Calculated properties

V2MgO6 in C2/m, ε_biax = +0.8% in the (001) plane / DD-r2SCANH (remark: doubtful: this method may have relaxed the cell to another structure than the given one) / calculated bandgap 5.26 eV
Ba3S2Te in P-3m1 / r2SCAN (remark: without LO-TO splitting) / highest Γ-point phonon frequency 221 cm-1